intermetallic Ta$_{3}$Nb$_{5}$Pt$_{2}$ (Amm2); GGA-PBEsol; polycrystalline longitudinal elastic wave velocity v$_{l}$ 4.552 km s⁻¹; polycrystalline transverse sound velocity 2.000 km s⁻¹; Debye temperature from elastic wave velocities 261.4 K
Cu2ZnTiS4 (#121); r2SCAN meta-GGA; V/N 19 Å³/atom
TiTaNbAl (F-43m); AM05 (remark: doubtful: it includes the strain energy of another functional's geometry); heat of formation -0.1 eV/atom
Tl4H4TeSe3 (P1); rVV10; Hill shear modulus 6.42 GPa; E$_{VRH}$ 16.14 GPa; mixing energy relative to TlHSe and TlHTe in the P-1 structure 2.727 meV per atom; isotropic Poisson ratio (VRH) 0.256; polycrystalline longitudinal elastic wave velocity v$_{l}$ 1.801 km s⁻¹; polycrystalline transverse sound velocity 1.032 km s⁻¹
AsIn$_{4}$N$_{2}$P (P3m1); SCAN (remark: doubtful: it includes the strain energy of another functional's geometry); heat of formation 0.0 eV/atom
magnesium lanthanum titanium oxide MgLa$_{2}$TiO$_{6}$ (C2/m), -1.2% uniaxial deformation along [001]; HISS; theoretical minimum direct band gap 5.808 eV
intermetallic PdAl$_{2}$ (Fm-3m); GGA-PBEsol; lowest q = 0 optical phonon frequency ν$_{opt}$ (minus sign if imaginary) 242.1 cm⁻¹
ScGaAlN3 (P3m1), -1% uniaxial strain along [1-100]; PET-OMat-S (machine-learned potential); V/N 10 Å³/atom